{"formula": "MnBiS2Br", "sg": "C2/m", "xc": "LDA", "remark": "not the ground state", "calculated largest energy gap near the Fermi level [eV]": 0.575, "calculated E_LUMO − E_HOMO [eV]": 0.575}
{"formula": "LiAgCl2", "sg": "P-4m2, tetragonal", "xc": "DD-PBE0", "calculated largest energy gap near the Fermi level [eV]": 5.662, "calculated E_LUMO − E_HOMO [eV]": 5.662}
{"formula": "NaSr2LaS4", "sg": "P2/m, monoclinic", "xc": "HISS", "calculated largest energy gap near the Fermi level [eV]": 2.980, "calculated E_LUMO − E_HOMO [eV]": 2.980}
{"formula": "WMo3S2Se6", "sg": "Pm", "xc": "HSE06", "calculated largest energy gap near the Fermi level [eV]": 1.387, "calculated E_LUMO − E_HOMO [eV]": 1.387}